DFT results

CdCuAgSiSe4 [I-4, tetragonal], +3.6% uniaxial strain along [110], other dimensions held | SevenNet-0 (machine-learned potential) | E(ε) − E(0): 7.519 meV per atom | tension-positive uniaxial stress: 2.636 GPa
K2NaH2F [Cm], +2.4% biaxial strain in the (001) plane | DFT (PBEsol) (remark: without LO-TO splitting) | highest optical phonon frequency at Γ: 875 cm-1